First-principles data

amorphous 3:2:1 indium-gallium-zinc oxide, Zn atom (bonded to 4 O at 1.93 to 2.05 Å), quenched structure 7, no defects / HSE06 on r²SCAN geometries (remark: such values missed their lab check; a learned potential made the glass) / nuclear quadrupole coupling constant C_Q of ⁶⁷Zn: 31.0 MHz
HfZrO4 (space group Pc), W on Hf's site, polar orthorhombic phase, Hf and Zr in alternate (001) planes, charge 0, spin 1, about C1 symmetry, nucleus: W with 7 O at 2.03 to 2.26 Å, part of the defect and with the most spin / r²SCAN on HSE06 geometries / net spin within the atom's Voronoi cell: 1.473 electrons
the gas-phase dissociative electron attachment e⁻ + C2F5CH2OH → CF3CFCH2OH⁻ + F, parent molecule: 2,2,3,3,3-pentafluoro-1-propanol / CCSD(T)//ωB97X-D3(BJ) (remark: not checked against measurements) / thermochemical threshold at 0 K: 3.19 eV
inverse spinel O4SnZn2 (space group P4122), K_Sn / DD-RSH-CAM (remark: this charge state isn't settled) / distance between K and its nearest neighbor O in the -1 charge state: 2.36 Å / K displacement from the ideal lattice site, charge state -1: 0.22 Å / distance between K and its nearest neighbor O in the -2 charge state: 2.36 Å / K displacement from the ideal lattice site, charge state -2: 0.19 Å / distance between K and its nearest neighbor O in the -3 charge state: 2.40 Å / K displacement from the ideal lattice site, charge state -3: 0.14 Å
amorphous SiO2 with a surface OH density of 4.1 nm⁻², band of the twist of CH2 bonded to C and N (mixed with the wag of CH2 bonded to C and N; the higher in wavenumber of 2 such; one mode per cell) at the reacting site before the step (O)2Hf(NEtMe)2* + H2O → (O)2Hf(NEtMe)(OH)* + HNEtMe (earlier: Hf(NEtMe)4 binds at O-H and loses NEtMe as HNEtMe, then the grafted group loses NEtMe as HNEtMe to another O-H), cell area 1.5 nm² / DFT (PBEsol) (remark: not checked against measurements; one small patch, and a learned potential made the glass) / IIR per cell (E ⊥ surface): 2.3 km/mol
the gas-phase dissociative ionization e⁻ + Cr(CO)5(SMe2) → Cr(CO)5⁺ + Me2S + 2 e⁻ / r²SCAN-D4//ωB97X-D3(BJ) (remark: not checked against measurements; the double hybrid and the other functionals disagree; a ground state's spin is unsure) / thermochemical threshold at 0 K: 9.86 eV
a single Ni adatom on Pt(111) under 3% of biaxial compression / RPBE (remark: the same calculation in r2SCAN+rVV10 missed its lab check on metal adatoms) / Ead, free-atom reference (negative for exothermic adsorption): -3.306 eV
amorphous GaZnO_x (Ga/Zn = 1/5), O atom (bonded to 4 Zn; 2.24 Å from the defect) at an O vacancy holding two H (charge +2; as one H on metal and a hydroxyl; the missing O was bonded to 1 Ga and 3 Zn; nearest metals Ga at 1.7 Å, Zn at 2.1 Å, Zn at 2.1 Å, Zn at 2.3 Å and Zn at 3.4 Å) / LAK on r²SCAN geometries (remark: such values missed their lab check; a learned potential made the glass; the sign means little, as η is near 1) / ¹⁷O NMR quadrupolar coupling parameter C_Q: 2.09 MHz